At the rev-vdW-DF2 level, RbRhSe2 in R-3m shows a conduction-band effective mass of 0.27 m0.

At the DFT (PBEsol) level, MoMnIrSi in Imm2 shows a density of states within about 0.4 eV of the Fermi energy of 0.374 states/eV per atom, a spin polarization ratio near the Fermi energy of 28.38 % and a largest on-site spin moment of 2.537 Bohr magnetons.

According to SevenNet-0 (machine-learned potential), BeAgAuGeO4 in I-4 has an enthalpy of formation of -1.21 eV/atom.

According to hybrid DFT (HSE06), ordered Sc0.25In0.375Ga0.375N in P3m1, No. 156 has an average volume per atom of 13.6 A^3/atom.

At the DFT (PBEsol) level, ε-Au3In shows a lowest q = 0 optical phonon frequency ν_opt (minus sign if imaginary) of 44.70 cm^-1.

At the DFT (r2SCAN) level, ordered CdSe0.6Te0.4 in R3m, No. 160 (uniaxial [0001] strain of +1.5%) shows an elastic strain energy of 1.237 meV/atom and a uniaxial stress (tension positive) of 0.850 GPa.

At the Stillinger-Weber (force field) level, ordered Cd0.4Hg0.4Zn0.2Se in Cm, No. 8 (+1.5% (001) biaxial strain) shows a lowest q = 0 optical phonon frequency ν_opt (minus sign if imaginary) of 52.25 cm^-1.

According to DFT (r2SCAN), CuInCl4 in I-4 has a lowest q = 0 optical phonon frequency ν_opt (minus sign if imaginary) of 53.04 cm^-1, an average electronic part of the relative permittivity of 3.338 and a polarization-averaged long-wavelength refractive index of 1.827.

According to DFT-LDA, MgZnRb2F6 in Fm-3m has an enthalpy of formation of -3.13 eV/atom.

According to mBEEF, Ag2Ga2Sc in I4/mmm, No. 139 (remark: doubtful: it relaxed to a cell whose proportions differ from the given one's by over 8%) has a density of states within about 0.2 eV of the Fermi energy of 0.578 states/eV per atom.

At the N12 level, KLiO in Cmce, No. 64 (under +0.75% shear between [100] and [010]) shows an average electronic part of the relative permittivity of 2.965 and a polarization-averaged long-wavelength refractive index of 1.722.

According to DFT (PBEsol), AlAsBa2O6 in Fm-3m, No. 225 has a conduction-band effective mass of 0.17 m0.

According to DFT (PBEsol), BeCd4S5 in I-4, No. 82 (at a pressure of 2 GPa) has a static dielectric constant κ of 9.3.

At the DFT (PBEsol) level, Ag2CO3 in P21/m (at 8 GPa) shows a bulk modulus K of 117 GPa.

According to DFT (r2SCAN), Rh2ZnAl in Fm-3m (+2% uniaxial strain along [001]) has a ρ of 9.302 g/cc, a mean nearest-neighbour distance of 2.586 Å, a d_min(Al–first shell) of 2.586 Å, a longest Al bond length in the first coordination shell of 2.586 Å and a mean lateral strain ε_lat of -0.612 %.

According to PET-OMAD-S (machine-learned potential), InSi in Cmcm, No. 63 has an average volume per atom of 20.8 A^3/atom.